Calculated properties

[r2SCAN meta-GGA] Cu4LaNi [P-6m2]: ρ_calc = 8.29 g/cm³, energy above the convex hull of competing phases = -3 meV/atom, cohesive energy = 4.20 eV atom⁻¹, N(EF) = 0.47 per eV per atom
[rev-vdW-DF2] BrIPb [P-6m2]: enthalpy of formation = -0.59 eV atom⁻¹
[r2SCAN meta-GGA] HfN24Si17 [Pm]: mean atomic volume = 10.7 Å3/atom
[r2SCAN+rVV10] SbCl4F [I-4]: mean atomic volume = 26.4 Å3/atom